When the (100) KAuCl2 surface (C2/m) (film 12.2 angstroms in thickness) is calculated with r²SCAN+SOC (remark: doubtful: it includes the strain energy of another functional's geometry), the E_surf is 0.08 J/m2. We ran WC on TiIrCoSi (F-43m) (remark: not the ground state) and found that its maximum site-projected spin moment is 1.469 μB. When a neutral V_Bi center (6-fold site) in Ba3Sc2Bi4 (C2/m) (supercell of 27 atoms) is calculated with DFT-PBEsol, the net spin magnetization integrated over the cell is 2.998 μB and the maximum site-projected spin moment is 0.665 μB. When a sheet of YFBr2 is calculated with DFT-PBEsol, the electron affinity is 3.72 eV. When a Sb_Sn center (next to 4 S and 2 Se) in HfSnS2Se2 (C2/m) (1 of 4 replaced) is calculated with r²SCAN+D3(BJ), the length of lattice vector a is 25.18 Å, the b-axis length is 3.733 Å, the lattice parameter c is 6.436 Å, the ⟨dNN⟩ (dopant site, 6-fold coordination) is 2.674 Å and the per-atom volume change ΔV/V0 is 0.605 %. When a free-standing 2D crystal of ordered W0.5Mo0.5S0.5Se1.5 (P2_1/m) (2 layers thick) is calculated with r²SCAN+D3(BJ), the average nearest-neighbour interatomic distance is 2.464 Å, the thickness between the outermost atoms is 9.785 Å and the avg. interlayer spacing is 6.443 Å. When ordered Cd0.2Zn0.8S0.4Se0.6 (R3m) is calculated with PET-OMat-S (machine-learned potential) (remark: without LO-TO splitting), the highest optical phonon frequency at Γ is 315 cm⁻¹. When a neutral Ga_Ni center in LaRh2NiGa4 (R-3m) (supercell of 32 atoms) is calculated with DFT-HSE06, the N(E) within ~0.4 eV of EF is 0.394 states/eV per atom. When a neutral Co_Sn center (6-fold site) in Co3Sn2 (R-3m) (supercell of 30 atoms) is calculated with PBEsol+DMFT (remark: doubtful: the result may have an error that comes from the set-up or the analysis), the max. long-lived d moment (PM state) is 0.929 μB and the largest unscreened (instantaneous) d-shell local moment is 1.688 μB. When Bi substituting for Sn in Cu2HgSnTe4 (I-42m) (1 in 4) is calculated with MACE-MPA-0 (machine-learned potential), the ΔE_sub is 0.60 eV. We ran DFT-PBEsol on a neutral Fe_Al center in Zr6FeAl2 (P-62m) (27-atom supercell, referenced to the pure elements) and found that its defect formation energy is 1.14 eV. We ran DFT-HSE06 on the (010) Cu6Zn5Al surface (Cmmm) (film 6.3 angstroms in thickness) (remark: doubtful: it includes the strain energy of another functional's geometry) and found that its E_surf is 1.24 J/m2. We ran BEEF-vdW on BaP2O4H4 (Ccce) and found that its calculated largest gap near EF is 5.334 eV and its calculated E_LUMO − E_HOMO is 5.334 eV. We ran DFT-PBEsol on Zr3Ta2Ge3 (P6_3/mcm) and found that its N(E) within ~0.4 eV of EF is 0.595 states/eV per atom. We ran r²SCAN-L on a Sc_Ti center in Ti2Ir6B (Fm-3m) (1 of 8 replaced) and found that its ΔE_sub is -0.64 eV. When the (100) ordered In0.8Ga0.2P0.8As0.2 surface (Imm2) (film 4.1 angstroms in thickness) is calculated with TM (remark: doubtful: it includes the strain energy of another functional's geometry), the E_surf is 0.58 J/m2.